Simulation summary

Compound	Symmetry	Case	Theory	Remark	Result
GeS2 (germanium disulphide)	I-42d, No. 122	(110) face, terminated by half a layer of Ge over S	r²SCAN	-	occupied surface-state energy relative to the VBM 0.47 eV; offset of the empty surface band minimum below the bulk CBM 0.50 eV; mean in-plane tensile surface stress 0.8 N/m
SiSeS	C2/m, No. 12	fluorine atom occupying a selenium lattice site (F_Se)	r2SCAN+rVV10 with HSE06 band edges	-	ZPL (e⁻ capture at q = +1) 1.60 eV; E_rel (e⁻ capture at q = +1) 0.83 eV; avg. phonon energy (e⁻ capture at q = +1) 22 meV; lower-bound estimate of the Huang–Rhys parameter S for electron trapping in charge state +1 37.6; classical nonradiative multiphonon (NMP) barrier for electron capture in charge state +1 0.18 eV; photoluminescence peak energy for radiative recombination of a conduction-band electron with the defect in charge state +1 0.77 eV
C14H20CuN4O12Zn	P-1, No. 2	(10-2) face, terminated by half a layer of H4O2 over HO	r2SCAN+rVV10	-	local magnetic moment of the topmost Cu atoms 0.62 μB
BaZn(BO3)F	P-6, No. 174	-	r²SCAN	-	E_above_hull 8 meV per atom; cohesive energy 5.54 eV/atom; theoretical density 4.89 g/cm3
orthorhombic strontium bismuth tantalum oxide	Cmc21, No. 36	-	r²SCAN	-	minimum tantalum–oxygen bond distance d_min 1.88 angstrom; minimum bismuth–oxygen bond distance d_min 2.16 angstrom; minimum strontium–oxygen bond distance d_min 2.53 angstrom
AlN0.077P0.923	F-43m, No. 216	random substitutional alloy	r²SCAN	-	E_form -0.75 eV/atom
Pb2CoWO6 (lead cobalt tungstate)	C2/m, No. 12	(10-1) face, terminated by 2 O over O, from the bulk band edges	r2SCAN+U	-	IP 5.92 eV
Na2PdS2	Cmc21	neutral Pd vacancy, Pd-rich	r²SCAN	-	E_f 2.52 eV
Y4Ni3Pt	Pm, No. 6	(100) face, terminated by half a layer of YNi over YPt	r²SCAN	-	work function 3.20 eV
Au(SeO3)Cl	P-1	F on O's site, site 2i at 0.34 0.65 0.05	HSE06	-	trap level E_t − E_v (+/0) 1.66 eV; trap depth E_c − E_t (+/0) 1.09 eV; trap level E_t − E_v (0/−) 2.71 eV; trap depth E_c − E_t (0/−) 0.04 eV
CrAsO4	Pnma	(110) surface, ending in O (out of 3 O) over 2 O (out of 3 O) and O, from the bulk band edges	HSE06	-	electron affinity (EA) 4.68 eV
BaAu2SnS4	C2221, No. 20	lanthanum atom occupying a barium lattice site (La_Ba), in the growth limit that most favours this defect	r2SCAN+rVV10 with HSE06 band edges	further charges may be stable	defect formation energy at mid-gap 1.12 eV
BaSnF6 (barium hexafluorostannate)	R-3, No. 148	oxygen atom occupying a fluorine lattice site (O_F)	r2SCAN with HSE06 band edges	-	unpaired electron number in the q = +2 state 1; unpaired electron number in the q = +1 state 0.00; unpaired electron number in the q = 0 state 1; unpaired electron number in the q = -1 state 0.00
SmIr2Si2	I4/mmm	dilute Fe solute	r²SCAN	it replaces Ir	ΔH_sol at saturation -0.05 eV; solute misfit volume -2.6 Å³ per solute atom
Sr2V2O7 (distrontium divanadate)	C2/m, No. 12	fluorine atom occupying an oxygen lattice site (F_O), on the 4i (0.37, 0, 0.71) site	HSE06	-	trap level E_t − E_v (+/0) 2.79 eV; trap depth E_c − E_t (+/0) 2.11 eV
BaCa5Te6	C2/m, No. 12	calcium on the barium site (Ca_Ba), in the growth limit that most favours this defect	r2SCAN+rVV10 with HSE06 band edges	Its formation energy is below zero at every Fermi level, so either the crystal takes up this defect in bulk, or a competing phase that would limit it isn't listed	defect formation energy at mid-gap -0.34 eV